crystal	system	method	remark	bond dissociation energy at 0 K [eV]
fragmentation of TiBr into titanium and bromine atoms in the vapor phase	-	r2SCAN-D4//ωB97X-D3(BJ)	not checked against measurements; includes a large, rough spin-orbit shift; a ground state's spin is unsure	4.53
gas-phase dissociation InCl(OiPr) → In(OiPr) + Cl	-	B2GP-PLYP-D3(BJ)//ωB97X-D3(BJ)	not checked against measurements	1.95
gas-phase dissociation SeH(NEtMe) → SeH + NEtMe	-	PBE0-D3(BJ)//ωB97X-D3(BJ)	not checked against measurements	1.93
gas-phase dissociation Si(tBu)F2 → SiF2 + tBu	-	B2GP-PLYP-D3(BJ)//ωB97X-D3(BJ)	not checked against measurements	1.43
gas-phase dissociation ZnEt(nPr) → Zn(nPr) + C2H5	-	ωB97M-V//ωB97X-D3(BJ)	not checked against measurements	2.82
the gas-phase dissociation ZrMeF2 → ZrF2 + CH3	-	r2SCAN-D4//ωB97X-D3(BJ)	not checked against measurements; a ground state's spin is unsure	3.03
dissociation of RuBr2(CO)2 into RuBr(CO)2 and Br in the gas phase	-	r2SCAN-D4//ωB97X-D3(BJ)	not checked against measurements	2.61
gas-phase dissociation Ru(MeCp)H → Ru(MeCp) + H	-	ωB97M-V//ωB97X-D3(BJ)	not checked against measurements	3.21
gas-phase dissociation SiCl3(OPh) → SiCl3 + OPh	-	PBE0-D3(BJ)//ωB97X-D3(BJ)	not checked against measurements	3.95
the gas-phase dissociation AlMe(NEt2) → Al(NEt2) + CH3	-	B2GP-PLYP-D3(BJ)//ωB97X-D3(BJ)	not checked against measurements	1.65
the gas-phase dissociation Ga(GeH3)Cl2 → GaCl2 + GeH3	-	ωB97M-V//ωB97X-D3(BJ)	not checked against measurements	2.79
gas-phase dissociation GaMe2(NEtMe) → GaMe2 + NEtMe	-	PBE0-D3(BJ)//ωB97X-D3(BJ)	not checked against measurements	3.23
unimolecular gas-phase decomposition of CF3OCH3 to CF3 + OCH3	parent molecule: methyl trifluoromethyl ether	CCSD(T)//ωB97X-D3(BJ)	not checked against measurements	4.51
the gas-phase dissociation CHF2Br → CHFBr + F	-	CCSD(T)//ωB97X-D3(BJ)	not checked against measurements	5.02
gas-phase dissociation SiCl2(thf) → SiCl(thf) + Cl	thf: tetrahydrofuran	ωB97M-V//ωB97X-D3(BJ)	not checked against measurements	4.56
dissociation of SiOBr into SiO and Br in the gas phase	-	CCSD(T)//ωB97X-D3(BJ)	not checked against measurements	1.11